Calculated properties

When the (10-11) surface of ScTe in P63/mmc (ending in Sc over Te) is calculated with r2SCAN meta-GGA, the work function is 2.79 eV.
When the (10-11) surface of Ba3YIr2O9 in P63/mmc (ending in BaO over Ba2O6) is calculated with r2SCAN meta-GGA, the work function is 2.95 eV.
When the (11-20) facet of hexagonal BaSr2Y6O12 in P-6 (half a plane of BaSr2 termination above 2 O and O, from the bulk band edges) is calculated with HSE06 hybrid DFT, the ionization potential is 4.44 eV.
When the point defect H_i in orthorhombic ZnBeTe2 in Pmn2_1 (defect formation energy minimized over growth conditions) is calculated with r2SCAN+rVV10 with HSE06 band edges, the formation energy with Fermi level in mid gap is 1.15 eV.